Simulation summary

| Compound | Space group | Method | Result |
|---|---|---|---|
| triclinic Li$_2$CaMoCl$_8$ (lithium calcium molybdenum chloride) | P$\bar{1}$ | HSE06 | calculated band gap 1.7 eV |
| tetragonal intermetallic Sc$_2$Pd$_9$Cu | P4/mmm | r2SCAN | average Sc Bader charge 1.67 e; average Pd Bader charge -0.40 e; average Cu Bader charge 0.30 e |
| MgV2Se4 | C2/m | r2SCAN | V/N 21 Å³ per atom |
| FeTi5N6 | C2/m | r2SCAN | Fermi-level DOS projected onto Fe 3d orbitals (per eV per Fe atom) 0.88; Fermi-level DOS projected onto Ti 3d orbitals (per eV per Ti atom) 0.61; Fermi-level DOS projected onto N 2p orbitals (per eV per N atom) 0.10 |
| orthorhombic Gd$_2$W$_3$O$_{12}$ (gadolinium tungsten oxide) | Pbcn | r2SCAN | effective mass of holes in the c direction 20 mₑ; hole eff. mass (b direction) 36 mₑ; hole effective mass along [100] 43 mₑ |
| tetragonal intermetallic Sc$_5$CuZn$_4$ | P4/mmm | r2SCAN | product of resistivity and electron mean free path along the least favourable axis 14.3 ×10⁻¹⁶ Ω m² |
| monoclinic Br$_2$EuH$_2$O$_2$Pb | Cm | r2SCAN | Pb 6s PDOS per atom integrated over occupied states 1.8; VBM-referenced center of mass of the occupied Pb 6s partial DOS -9.08 eV; Pb 6p PDOS per atom integrated over occupied states 1.0; VBM-referenced center of mass of the occupied Pb 6p partial DOS -6.00 eV; Eu 5d PDOS per atom integrated over occupied states 0.9; VBM-referenced center of mass of the occupied Eu 5d partial DOS -5.72 eV |
| monoclinic LiUI$_6$ (lithium uranium iodide) | C2 | r2SCAN+rVV10 | hole eff. mass (b direction) 0.72 mₑ; hole mass 10° off [101] 1.1 mₑ; hole mass 9° off [10$\bar{1}$] 7.8 mₑ |